We ran DFT-r2SCAN on interstitial Co in amorphous HfAl2O5 (charge +1, mean over cells' lowest sites) (remark: this method missed its lab check; a learned potential made the glass) and found that its nearest-neighbor distance of Co is 1.96 Å. We ran DFT-r2SCAN on an extra Co atom in amorphous Ta3N5 (charge +1, mean over cells' lowest sites) (remark: this method missed its lab check; a learned potential made the glass) and found that its nearest-neighbor distance of Co is 1.95 Å.